Calculated properties

[PBEsol+U+V (U and V by linear response)] TiTaO4 (I41/a), element: Ti: largest moment of an atom by PBEsol+U+V = 0.71 μB
[PBEsol+U+V (U and V by linear response)] Sr2AlGeRu2O10 (P2/c), element: Ru: largest moment of an atom by PBEsol+U+V = 1.38 μB